First-principles data

Calculations on polar o-Hf₀.₇₅Zr₀.₂₅O₂ with 3.12% of the cations replaced by Si (stress-free, one quasi-random Hf23Zr8SiO64 cell, uniform polarization reversal with the polar and spacer layers swapping roles) with DFT (r2SCAN) (remark: the same calculation in r2SCAN+rVV10 missed its lab check; another path to the same state is lower; real films switch at far lower fields) yield an intrinsic coercive field from the maximum slope of the switching path, forward of 10.5 MV/cm and an intrinsic coercive field from the maximum slope of the switching path, backward of 10.6 MV/cm.
Calculations on Zr replacing Hf next to Ti replacing Hf in ferroelectric orthorhombic HfO₂ (charge +1, spin 1/2, about C1 symmetry, nucleus: Hf with 7 O at 2.02 to 2.22 Å, 3.16 Å from the atom with the most spin) with DD-PBE0 on HSE06 geometries (remark: hardly checked against measurements for such a metal; a lower, rearranged state exists; the electron may be partly the host's own; the isotropic part lacks core polarization) yield a Hf-177 isotropic HFCC of -4.24 MHz and a ¹⁷⁷Hf dipolar HFC A_dip (A∥ = A_iso + 2A_dip) of 0.19 MHz.
With r²SCAN+rVV10, we obtain for the band of the rock of CH3 bonded to Al (the lower in wavenumber of 2 such; 2 modes per cell) at the reacting site after the step O-H* + AlMe3 → O-AlMe2* + CH4 on a-InGaZnO₄ terminated by OH at an areal density of 6.9 nm⁻² (1.2 nm² cell) (remark: not checked against measurements; one small patch, and a learned potential made the glass; the product may have lower forms) an IR intensity per cell from the dynamic dipole normal to the surface of 6.2 km/mol.
With r²SCAN+rVV10, we obtain for an NbOI2-type monolayer of NbOClBr (Cl above, Br below) (uniform polarization reversal at fixed lattice, s is the path length over all atoms) (remark: not checked against measurements) a polar displacement of the metals along the metal-oxygen chain axis at s = 0.04 Å of 0.11 angstrom, a polar displacement of the metals along the metal-oxygen chain axis at s = 0.09 Å of 0.08 angstrom, a polar displacement of the metals along the metal-oxygen chain axis at s = 0.14 Å of 0.05 angstrom, a polar displacement of the metals along the metal-oxygen chain axis at s = 0.19 Å of 0.02 angstrom and a polar displacement of the metals along the metal-oxygen chain axis at s = 0.25 Å of 0.00 angstrom.
Calculations on an W atom occupying an Cu site in amorphous Cu₅₀Zr₅₀ (mean over sites) with RPBE on r²SCAN geometries (remark: the same calculation in r2SCAN missed its lab check; a learned potential made the glass; some hops differ from the host atom's; only 1 site gave a value; sites were chosen for an easy hop of the host's atom) yield a vacancy-mechanism activation energy referenced to Cu self-diffusion, ΔEm − Eb with Eb positive for attraction of -0.30 eV.
Calculations on the etch step (*O)3Si(OCH3) + HF(g) + H2O(g) → (*O)2SiF(OCH3) + *OH + H2O(g) (HF breaking the Si-O back bond, with H2O as the proton's relay) on α-cristobalite SiO₂(101) slab terminated by 4.9 single Si–OH groups per nm² of surface (1.63 nm² cell) with RPBE//r²SCAN+rVV10 (remark: r2SCAN+rVV10 missed its lab check on barriers; the product is barely a minimum) yield a reverse activation energy relative to the adsorbed products of -0.03 eV.
Calculations on the reaction LaCl3(NH3)2* + 3 H* (on O) → La vacancy holding 3 H + LaCl3(NH3)2(g) at a top La atom (originally bonded to 6 O) on bare hexagonal La2O3(0001) (1.20 nm² cell) with HSE06-D3(BJ)//r²SCAN+rVV10 (remark: not checked against measurements; a state may be metastable) yield an etch product desorption energy of 4.52 eV.
Calculations on a Zr atom (in C6H18N3Zr; bonded to 3 N, and to 2 O of the surface) of the adsorbed product of the step O-H* + Zr(NMe2)4 → O-Zr(NMe2)3* + HNMe2 on Ta₂O₅ (amorphous, 4.7 surface OH per nm²) (coverage 0.79 per nm²) with r²SCAN on r²SCAN+rVV10 geometries (remark: one small patch, and a learned potential made the glass; the surface is metastable, as it has a lower form; the product may have lower forms) yield a Bader effective charge of zirconium in the ground state of 2.41 e, a q_Bader(Zr) with the core hole (hole charge included) of 2.35 e and a change in adsorbate Bader electron population from the ground state to the core-hole state (overestimates electron transfer) of 0.28.
Calculations on an ordered monolayer of the phosphonic acid C18H39O3P (R-PO(OH)2 → RPO3H* + ½ H2, R = octadecyl) on unmodified rhodium (111) with BEEF-vdW on rev-vdW-DF2 geometries (remark: not checked against measurements; a small difference, which magnifies errors) yield a ΔE_rxn per additional molecule for a coverage change from 3.22 to 4.02 nm⁻² (exothermic if negative) of -1.9 eV and a ΔE_rxn per additional molecule for a coverage change from 4.02 to 4.60 nm⁻² (exothermic if negative) of -2.8 eV.
Calculations on the gas-phase dissociative electron attachment e⁻ + ZrH(vinyl)3 → ZrH(vinyl)2 + C2H3⁻ with r²SCAN-D4//ωB97X-D3(BJ) (remark: not checked against measurements) yield a thermochemical onset at 0 K of 2.77 eV.
With ωB97M-V/C-PCM//B3LYP-D4, we obtain for the aqueous cleavage of the Si-O bond of Si(OH)3-OSi(CH3)3 (a cluster model of a silylated oxide or low-k film) by acid hydrolysis with H3O⁺ (3 further explicit waters, etchant at 1 mol/L, associative path) (remark: this method missed its lab check; probably too high, as the hydronium must stay beside the bond) a ΔG of the reactant complex vs. separated reactants (25 °C) of 35.5 kJ/mol, a ΔG of the adduct intermediate with respect to the separate reactants at 25 °C of 85.1 kJ/mol, a G(TS2) − G(separated reactants) for Si–O bond breaking with H transfer at 25 °C of 89.6 kJ/mol and a ΔG(separated reactants → product complex) at 25 °C of 51.7 kJ/mol.
Calculations on the reaction Ge-Ge + NH3 → Ge-NH2 + H-Ge of one molecule with one Ge-Ge bond in amorphous GeSe (at one 2.64 Å bond picked as typical, with the attacked Ge bonded to 2 Se and 1 Ge, and the leaving Ge to 2 Se and 2 Ge at angles of 109°, 111° and 131° to the bond, at the transition state) with r²SCAN+rVV10 (remark: a learned potential made the glass; other bonds change too) yield a Bader charge on Ge at the site of attack of 0.96 e, a partial charge (Bader) on the leaving Ge of 0.60 e, a Bader charge of the molecule-derived N of -1.31 e and a transferred-H Bader charge of 0.02 e.
With HSE06 ΔSCF on r²SCAN+rVV10 geometries, we obtain for a surface Zr atom (bonded to 6 O, and to N of the adsorbate; 1.6 Å below the adsorbate-free surface's top heavy atom) beside intact adsorbed N2H4 on OH-terminated m-ZrO₂(1̄11) (4.5 bridging OH nm⁻²) (coverage 0.75 per nm²) (remark: its lab check passed, but had no case like this; its calibration, in a metal, may not carry over; less sure for a transition metal in a compound) a binding energy Eb of the zirconium 3d5/2 level with respect to the vacuum level of the surface without adsorbates (calibrated to one measured line) of 185.85 eV.
Calculations on the reaction Si-O + HCl → Si-Cl + H-O of one molecule with one Si-O bond in amorphous Zn2SiO4 (at one 1.61 Å bond picked for a low transition state, with the attacked Si bonded to 4 O, and the leaving O to 1 Si and 2 Zn at angles of 100° and 163° to the bond) with r²SCAN+rVV10 (remark: this method missed its lab check on reaction energies; a learned potential made the glass; other bonds change too; the search is unsure in glasses with a metal; the molecule splits at another bond first) yield a Gibbs free energy of reaction at 25 °C with each gas at 1 bar of 1.26 eV, a Gibbs free energy of reaction at 400 °C with each gas at 1 bar of 1.86 eV and a Gibbs free energy of reaction at 900 °C with each gas at 1 bar of 2.63 eV.
With harmonic transition-state theory on optB88-vdW//rev-vdW-DF2, we obtain for the reaction Ru(CH3)Cp(CO)2* → RuCp(CO)2* + CH3* on Ru(0001) precovered with 7.5 NH per nm² (1.59 nm² cell) (remark: the same calculation in rev-vdW-DF2 missed its lab check on clean surfaces' barriers; the layer has a lower arrangement that the search missed; may be too fast, as any rise to the separated fragments isn't counted) a log10(kf/s⁻¹) at 200 °C of 2.5, a log10(kf/s⁻¹) at 300 °C of 4.3, a log10(kf/s⁻¹) at 400 °C of 5.6 and a log10 γ (reaction probability per gas-phase collision with the surface, no blocking by the layer, 300 °C) of 0.0.
Calculations on the gas-phase oxygen transfer Ir(Me-amd)(CO) + N2O → IrO(Me-amd)(CO) + N2 (Me-amd: N,N'-dimethylacetamidinate) with r²SCAN-D4//ωB97X-D3(BJ) (remark: the same calculation in ωB97M-V missed its lab check on activation energies; strong spin-orbit coupling is left out; a far lower saddle may exist) yield a 298 K activation enthalpy for the singlet channel measured from the separated-reactant asymptote of -34.3 kJ/mol.
Calculations on the etch step *OH + *OH → *O + H2O(g) (H2O forming from OH and a neighbouring OH; once the site has reacted with 2 HCl) on bixbyite-structured Y₂O₃ (111) surface without adsorbates (1.94 nm² cell) with r²SCAN+rVV10 (remark: the saddle may be that of another motion; so low a frequency is only rough) yield a lower limit for the imaginary reaction-coordinate frequency of the activated complex of 105 cm^-1.
Calculations on gaseous VEt3(OH) (name: triethyl(hydroxo)vanadium) with ωB97M-V without VV10//ωB97X-D3(BJ) (remark: not checked against measurements) yield a mean static electronic polarisability of 18.4 Å3.
With hybrid DFT (HSE06), we obtain for a H interstitial defect next to Si replacing B in cubic BN (charge +1, spin 1/2, about C3v symmetry, nucleus: H with 3 B at 1.60 Å, 1 Si at 1.63 Å and 3 N at 1.79 Å, part of the defect and with the most spin) (remark: this charge is never the stable one) a ¹H principal hyperfine coupling constant (smallest in magnitude) of 1220 MHz, a ¹H hyperfine parameter A2 (principal values ordered by magnitude) of 1220 MHz and a ¹H HFC Azz (principal value of largest magnitude) of 1254 MHz.
Calculations on H diffusing interstitially in NbSi₂ (P6₂22) (no tunneling, in the fastest direction, along [001], under 1 bar of H2, as if the solution stayed dilute and no compound formed) with PBEsol + harmonic transition-state theory on rescaled r²SCAN geometries and vibrations (remark: not checked against measurements) yield a log₁₀[Φ/(atoms m⁻¹ s⁻¹)] at 100 °C of 4.3, a log₁₀[Φ/(atoms m⁻¹ s⁻¹)] at 400 °C of 11.0 and a log₁₀[Φ/(atoms m⁻¹ s⁻¹)] at 800 °C of 14.2.
With hybrid DFT (HSE06), we obtain for a substitutional Li dopant in C (Fd3̄m) (net spin 3 μB at charge 0 and 2 μB at charge -1) (remark: the spin is unsure) a charge-state transition level (0/-) referenced to the VBM of 2.36 eV and a charge-state transition level (0/-) under the CBM of 2.94 eV.
With RPBE//r²SCAN+rVV10, we obtain for the reaction Mg* + 2 Cl* + 2 SMe2(g) → Mg vacancy + MgCl2(SMe2)2(g) at a top Mg atom (originally bonded to 5 Cl) on MgCl2(10-14) (1.56 nm² cell) (remark: not checked against measurements) an overall ΔE per removed atom of 0.73 eV.
With RPBE//rev-vdW-DF2, we obtain for the reaction Al(MeCp)Cl2* → AlCl2* + (MeCp)* on Al-terminated D023-ZrAl3(110) (remark: this method puts whole depositions too far uphill) a reaction energy at infinite separation of the adsorbed species of -0.09 eV.
With optB86b-vdW on r²SCAN geometries, we obtain for Rh replacing Os in OsAl (Pm3̄m) (remark: not checked against measurements) a defect formation energy of dissolved Rh, chemical potentials fixed by bulk Rh and bulk Os of -1.38 eV.
With ωB97M-V/SMD//B3LYP-D4, we obtain for the first intermediate in the aqueous cleavage of the Ge-O bond of GeF3-OSi(OH)3 (a cluster model of a silicate of Ge) by HF2⁻ (3 further explicit waters, etchant at 1 mol/L, associative path; at this point: adduct) a Wiberg bond index of the Ge–O bond to the leaving group of 0.73, a partial charge on the central Ge from IAO population analysis of 1.92 e and an intrinsic atomic orbital (IAO) charge of the departing oxygen of -0.99 e.
Calculations on an O vacancy with added 2 H near the interface of orthorhombic Hf0.5Zr0.5O2(100) on amorphous SiO2 (0.6 Å into the amorphous SiO2 from interface 1) with hybrid DFT (HSE06) (remark: one site in one model; the passivant doesn't stay bonded at the defect) yield a net spin polarization N↑ − N↓ in charge state +4 of 0.00 μ_B.
Calculations on adsorbed CH₃CH₂OH on Mo(110) with preadsorbed Cl at 8.0 atoms/nm² (1.12 nm² cell) with rev-vdW-DF2 (remark: this method missed its lab check on clean surfaces) yield an Ead (negative = bound) of -0.59 eV and an adsorption energy relative to that on the clean surface (positive = destabilized) of 0.33 eV.
Calculations on Si–Ge bond cleavage in SiH₂(OH)-Ge(SiH₃)₃ (a cluster model of SiGe) by HF₂⁻ in aqueous solution (3 further explicit waters, etchant at 1 mol/L, associative path) with LC-ωPBE-D3(BJ)/SMD//B3LYP-D4 (remark: this method missed its lab check; rough, as its top isn't a saddle; ωB97M-V's barriers for Ge and SiGe are far above those from measured etch rates) yield an overall free-energy barrier ΔG‡ (25 °C, largest climb from the reactants or any earlier minimum) of 52.9 kJ/mol and a lg(k/s⁻¹) per bond from Eyring theory at 25 °C and c(etchant) = 1 mol/L of 3.5.
Calculations on Hg replacing Ti in rutile (TiO₂) (charge -1, spin 1/2, about Ci symmetry, nucleus: O with 2 Ti at 1.83 to 1.86 Å and 1 Hg at 2.31 Å, 2.31 Å from the atom with the most spin, mean of 2 alike) with DD-PBE0 on HSE06 geometries (remark: this charge is never the stable one) yield an a_iso(¹⁷O) of -0.70 MHz, an anisotropic ¹⁷O hyperfine coupling constant b (A∥ = a + 2b) of -5.23 MHz, a ¹⁷O quadrupole coupling constant of -2.00 MHz and a net spin within the atom's Voronoi cell of 0.029 electrons.
With RPBE//rev-vdW-DF2, we obtain for the reaction Al(CH3CH(CH2)CH3)3(g) + Ru(tmm)(CO)3(g) → RuAl(s) + 3 CH3C(CH2)CH3(g) + 4/3 CH3CCH(g) + 3 CO(g) + 11/6 H2(g) (tmm: trimethylenemethane) (remark: this method missed its lab check, putting depositions too far uphill) a ΔE_elec of reaction of 4.09 eV, a free energy of reaction, ΔGr, at 200 °C and a partial pressure of 1 bar for each gas of -1.80 eV, a free energy of reaction, ΔGr, at 300 °C and a partial pressure of 1 bar for each gas of -2.87 eV and a free energy of reaction, ΔGr, at 400 °C and a partial pressure of 1 bar for each gas of -3.93 eV.
Calculations on substitutional Ar (Al site) at the 1/2⟨110⟩ dislocation of 60° character in Al (Fm3̄m) (Burgers vector 1/2⟨110⟩, line along ⟨110⟩, glide plane (111), one defect per 8.5 Å of line) with DFT (PBEsol) (remark: the same calculation in r2SCAN missed its lab check) yield a dislocation binding energy Eb (Eb > 0 means attraction) of 0.99 eV.
Calculations on NH₂ on bare Ge(111)-(2×2) featuring adatoms and rest atoms (coverage 0.60 per nm², intact) with r²SCAN+rVV10 (remark: the gap nearly closes, so it's sensitive to the cell and method; at best metastable, as a reacted form is lower in r2SCAN+rVV10) yield a shortest interfacial N-Ge bond, adsorbate N to substrate Ge of 1.86 angstrom and a largest N-H bond length change upon adsorption of -0.011 angstrom.